crystal  space group  case  theory  remark  result
La3Tl3Se2STe3  Cm  -  OFR2  -  computed smallest direct gap 1.710 eV
ScInS2  R-3m  -  PBEsol  without LO-TO splitting  highest zone-center phonon frequency 316 cm⁻¹
SrBeSi2As4  I-4  -  B1WC  -  computed band gap 0.74 eV
TiMo6Ga  Amm2  -  HSE06  -  computed band gap 0.00 eV
LiLuSiCO6  R3  -  r2SCAN  doubtful  hole mass (harmonic mean over directions) 3.403 m_e
MgIn2ZrN4  I-42m  -  PET-OMat-S (machine-learned potential)  -  shear modulus (Hill average) 50.19 GPa; Young's modulus (Hill average) 132.1 GPa; elastic constant C11 160.5 GPa; elastic constant C12 100.8 GPa; elastic constant C13 98.36 GPa; elastic constant C33 164.4 GPa
ordered ZnAl1.5Ga0.5O4  R-3m  -  PBEsol  -  mean electron effective mass 0.32 electron masses
ordered BaRhSi1.5Ge1.5  C2  -  LAK  -  density of states within about 0.4 eV of the Fermi level 0.396 states/eV per atom
Pb3SnSe4  R-3m  -  LDA  without LO-TO splitting  highest zone-center phonon frequency 160 cm⁻¹
CaLuS2  P4/mmm  -  LAK  -  density of states within about 0.2 eV of the Fermi level 0.272 states/eV per atom; mean Fermi velocity 8.231 10⁵ m/s
Ga3BP4  R3m  -  PBEsol  -  lowest optical phonon at the zone centre (negative if imaginary) 68.13 cm⁻¹; mean lattice thermal conductivity at 300 K 24.93 W/(m K); lattice thermal conductivity across the c axis at 300 K 25.74 W/(m K); lattice thermal conductivity along the c axis at 300 K 23.32 W/(m K); mean lattice thermal conductivity at 300 K with a single isotope of each element 26.10 W/(m K)
MgSnN2 (magnesium tin nitride)  R3m  -  PET-OMat-S (machine-learned potential)  -  elastic constant C44 48.30 GPa; Poisson's ratio (Hill average) 0.274; longitudinal speed of sound in a polycrystal 6.236 km/s; transverse speed of sound in a polycrystal 3.480 km/s; elastic Debye temperature 473.2 K
MgPt3In2  P-3m1  -  PBEsol  without LO-TO splitting  highest zone-center phonon frequency 253 cm⁻¹
BaSr4N2O2  C2/m  -  HSE06  without LO-TO splitting  highest zone-center phonon frequency 449 cm⁻¹
WO2  Fm-3m  +1% biaxial strain in the (001) plane, other dimensions held  HSE06  -  computed band gap 0.00 eV
GaBAs2  R3m  P = 5 GPa  PBEsol  -  lowest optical phonon at the zone centre (negative if imaginary) 76.00 cm⁻¹
Co2PdSn4  R-3m  +2.25% biaxial strain in the (0001) plane  HSE06  without LO-TO splitting  highest zone-center phonon frequency 212 cm⁻¹
HfHgCu4  F-43m  -  PBEsol  -  longitudinal speed of sound in a polycrystal 4.553 km/s; transverse speed of sound in a polycrystal 2.466 km/s; elastic Debye temperature 341.1 K
Nb6C2N  P312  -  HSE06  -  density of states within about 0.4 eV of the Fermi level 0.291 states/eV per atom; shear modulus (Hill average) 135.7 GPa; Young's modulus (Hill average) 349.3 GPa; highest zone-centre vibration of the computed cell 668.9 cm⁻¹; energy of mixing from Nb2N and Nb2C in the P-31m structure -14.84 meV/atom; Poisson's ratio (Hill average) 0.287
Pb3Sn3S2Se4  P-3m1  +1.5% uniaxial strain along [1-100]  r2SCAN  -  lattice constant a 4.307 Å; lattice constant c 20.79 Å; density 6.811 g/cm³; mean distance to the nearest neighbour 3.000 Å; shortest distance from Pb to its first shell of neighbours 2.987 Å; longest distance from Pb to its first shell of neighbours 3.087 Å
ordered CsCd0.5Hg0.5Sb  P-6m2  -  r2SCAN  without LO-TO splitting  highest zone-center phonon frequency 155 cm⁻¹
SrK2SiS3Se  P1  -  r2SCAN  -  static dielectric constant 8.7
TiCr5Ga2  P-4m2  -  PBEsol  -  volume 12.2 Å³ per atom
Sc3N2  P-3m1  +1.5% biaxial strain in the (0001) plane, other dimensions held  HSE06  -  computed band gap 0.00 eV
IrPtNiAl3  P4mm  -  MACE-MPA-0 (machine-learned potential)  -  formation energy -0.84 eV per atom
Ti2FeSn3  Cmmm  -  r2SCAN  not the ground state; doubtful  longitudinal speed of sound in a polycrystal 4.644 km/s; transverse speed of sound in a polycrystal 2.571 km/s; elastic Debye temperature 307.2 K
half-Heusler HfPtGe  F-43m  +2.4% [001] uniaxial strain  optB88-vdW  -  energy relative to the unstrained cell 4.151 meV/atom; uniaxial stress, positive in tension 2.808 GPa
ordered MgSe0.4Te0.6  I-4m2  -  LDA  -  volume 30.0 Å³ per atom
CdZn5S4Te2  P3m1  -  PBEsol  -  formation energy -0.58 eV per atom
SrScCuTe3  P2_1/m  -  TM  doubtful: it includes the strain energy of another functional's geometry  formation energy -1.15 eV per atom
Sc6In4AlGa  I4/mmm  -  revTPSS  -  density of states within about 0.4 eV of the Fermi level 0.833 states/eV per atom
Ga5PBi2Sb2  R3m  -  MACE-MPA-0 (machine-learned potential)  -  lowest optical phonon at the zone centre (negative if imaginary) 25.70 cm⁻¹